vdW-DF2 predicts that the (100) surface of LuPb2 (I4/mmm) (11.5 Å film) has an electron work function of 3.4 eV.
DFT (PBEsol) predicts that a NiO2F(110) slab (C2221) (t_film = 7.9 Å) has an electron work function of 6.5 eV.
GAM predicts that a Zr2Sn(001) slab (I4/mmm) (t_film = 14.3 Å) has an electron work function of 3.4 eV.
DFT (PBEsol) predicts that the Bi_V defect in a sheet of TiV2Se6 (1 out of 6) has an electron work function of 5.2 eV.
WC predicts that a Ni7GaP2(100) slab (I4/mmm) (t_film = 3.6 Å) (remark: doubtful) has an electron work function of 4.5 eV.
v2-sregTM gives the v_S^{0} defect (site 3 of 5) in a sheet of Hf2TiS5Se (supercell of 27 atoms) an electron work function of 5.1 eV.
DFT (PBEsol) gives a Ni3In4(001) slab (C2/m) (t_film = 9.8 Å) an electron work function of 4.3 eV.
hybrid DFT (HSE06) predicts that a PtNi2Si4(11-20) slab (R-3m) (t_film = 3.7 Å) has an electron work function of 5.2 eV.
DFT (r2SCAN) gives a ZrNbMn2(110) slab (Fm-3m) (t_film = 6.5 Å) an electron work function of 4.2 eV.
DFT (LDA) predicts that a NbMo2(110) slab (I4/mmm) (t_film = 13.4 Å) has an electron work function of 4.7 eV.
optPBE-vdW predicts that a (100)-oriented slab of Ca2CuFeO3S (thickness ≈ 8 Å) has an electron work function of 4.1 eV.
hybrid DFT (HSE06) predicts that the (100) surface of CaCoNiGe2 (I-4m2) (4.0 Å film) has an electron work function of 3.9 eV.